Computed values

compound; space group; case; method; remark; result
amorphous indium gallium zinc oxide with an atomic ratio of In:Ga:Zn = 1:4:1; -; "O atom (bonded to 1 In and 2 Ga; 2.42 Å from the defect) at interstitial H (charge -1; as H on metal; nearest metals Ga at 1.7 Å, Ga at 1.8 Å, Ga at 2.7 Å, Ga at 2.9 Å and Zn at 3.2 Å)"; DFT (r2SCAN); "such values missed their lab check; a learned potential made the glass; usually not the lowest form at this charge"; "electric quadrupole coupling constant C_Q of the O-17 nucleus 3.84 MHz; ηQ 0.41"
amorphous indium gallium zinc oxide with an atomic ratio of In:Ga:Zn = 1:1:2; -; "O atom (bonded to 1 In and 2 Zn; 2.71 Å from the defect) at an O vacancy (charge +2; the missing O was bonded to 1 Ga and 3 Zn; nearest metals Zn at 1.7 Å, Zn at 2.4 Å, Ga at 2.4 Å, Zn at 3.0 Å and Ga at 3.3 Å)"; LAK on r2SCAN geometries; "such values missed their lab check; a learned potential made the glass; includes a lasting rearrangement of the glass"; electric quadrupole coupling constant C_Q of the O-17 nucleus 3.44 MHz
amorphous indium-zinc oxide (5:1 In:Zn); -; "O atom (bonded to 4 In; 2.48 Å from the defect) at an O vacancy (charge +2; the missing O was bonded to 3 In; nearest metals In at 1.9 Å, In at 2.0 Å, In at 2.2 Å, In at 3.7 Å and In at 3.9 Å)"; LAK on r2SCAN geometries; "such values missed their lab check; a learned potential made the glass"; electric quadrupole coupling constant C_Q of the O-17 nucleus 2.34 MHz
slab of Si(100)-(2×1) with each dimer atom capped by one H and 1.7 caps per nm² subsequently exchanged for I; -; recoil ejection of I from the surface, PKA: outermost I with 1 I–Si bond to the surface, direction: outward normal, cell: 1.18 nm², temperature: 0 K; HSE06 on r2SCAN geometries; the same calculation in r2SCAN missed its lab check on differences between elements' cohesive energies; ΔE for removal of neutral I to infinity (all atoms frozen) 3.07 eV
bare GaN(10-10); -; "F atom (bonded to W, and to Ga of the surface; F-W 2.07 Å, F-surface Ga 1.98 Å) of intact adsorbed WF6, coverage 1.01 per nm²"; PBEsol ΔSCF on r2SCAN+rVV10 geometries; "its lab check passed, but had no case like this; partly dissociated, with a bond stretched by over 18%"; binding energy Eb of the fluorine 1s level with respect to the vacuum level of the surface without adsorbates (calibrated to one measured line) 690.48 eV
ordered Hf₀.₅Zr₀.₅O₂; Pc, no. 7; complex formed by N on the O site and F on the O site, polar orthorhombic phase, Hf and Zr in alternate (001) planes, charge -1, spin 1/2, on the O site with 1 Hf and 2 Zr at a mean 2.11 Å and the O site with 2 Hf and 2 Zr at a mean 2.19 Å, about C1 symmetry, nucleus: O with 2 Hf at 2.13 to 2.18 Å and 2 Zr at 2.14 to 2.18 Å, 2.18 Å from the atom with the most spin; DD-PBE0 on HSE06 geometries; -; "isotropic ¹⁷O hyperfine constant A_iso -1.96 MHz; uniaxial hyperfine constant b of the oxygen-17 nucleus (A∥ = a + 2b) -6.55 MHz; ¹⁷O quadrupolar coupling constant CQ -0.79 MHz; ∫(ρ↑ − ρ↓) dV over the atom's Voronoi cell 0.080 electrons"
the reaction N2H4* + F* → NH2NH* + HF* on Pt(111); -; -; rev-vdW-DF2; not checked against measurements; reaction energy at infinite separation of the adsorbed species -0.52 eV
hydroxylated (101) face of α-cristobalite SiO₂ with 4.9 OH nm⁻² present as single silanols; -; "band of the bend of OH bonded to Si (mixed with the Si-O stretch of OH bonded to Si; motion of the slab's own bonds; the lower in wavenumber of 2 such; one mode per cell) at the reacting site after the step O-SiMe3* + [AlMe2(OiPr)]2 → O-Al2Me3(OiPr)2* + SiMe4 (earlier: SiMe3(NMe2) binds at O-H and loses NMe2 as HNMe2), simulation cell of 1.6 nm²"; DFT-PBEsol; "such values missed their lab check in r2SCAN+rVV10; the product may have lower forms"; harm. freq. 869 cm^-1
hydroxylated anatase TiO2(001), with 4.7 terminal OH per nm²; -; "C atom (in C2H4O; bonded to H, O and C, and to O of the surface) of reacted MeCHO (turned into C2H5O2 (with OH from the slab, on Ti)), coverage 0.78 per nm²"; r2SCAN+rVV10; "the real surface's full reconstruction is left out; other products may be lower"; "d(C–H) 1.10 Å; d(C–O) 1.41 Å; bonded C–C distance 1.51 Å; adsorbate–substrate bond distance d(C–O) 1.42 Å; height z (z = 0 at the top heavy atom of the adsorbate-free surface) 1.1 Å"
amorphous In-Ga-Zn oxide (In:Ga:Zn = 1:2:1); -; "O atom (bonded to 1 In and 3 Zn; 3.51 Å from the defect) at an O vacancy holding one H (charge +1; as H on metal; the missing O was bonded to 1 In, 1 Ga and 1 Zn; nearest metals Ga at 1.8 Å, Zn at 2.3 Å, In at 2.6 Å, Ga at 3.2 Å and Zn at 3.3 Å)"; LAK on r2SCAN geometries; "such values missed their lab check; a learned potential made the glass"; electric quadrupole coupling constant C_Q of the O-17 nucleus 3.30 MHz
HI* → H* + I* on Si-terminated NbSi₂(101̄2) with 9.8 Si/nm² preadsorbed; -; A = 1.53 nm²; harmonic transition-state theory on rev-vdW-DF2; "this method missed its lab check on clean surfaces' barriers; an adsorbed state may be short-lived; no saddle, as the path falls straight to the products"; "base-10 logarithm of the forward reaction rate constant in s⁻¹ at 200 °C 13.0; base-10 logarithm of the forward reaction rate constant in s⁻¹ at 300 °C 12.8; base-10 logarithm of the forward reaction rate constant in s⁻¹ at 400 °C 12.6"
V_O defect in the interface region of a-La₂O₃ on a-SiO₂; -; 0.3 Å into the amorphous SiO2 from interface 1, total charge 0, reaction: the O vacancy + H2 → 2 H on its cations; r2SCAN+rVV10; "one path at one site in one model; the H2 is bound to the site; the start is hardly a minimum; not checked against measurements"; "forward energy barrier 0.03 eV; ΔE_rxn -0.88 eV"